LaBr2Cl (space group P2_1/m, monoclinic) by diffusion Monte Carlo on cohesion (with LDA's fixed nodes) -> cohesive energy by diffusion Monte Carlo 4.69 eV per atom
Ca4SbPO (space group I4mm, tetragonal) by diffusion Monte Carlo on cohesion (with LDA's fixed nodes) -> cohesive energy by diffusion Monte Carlo 4.11 eV per atom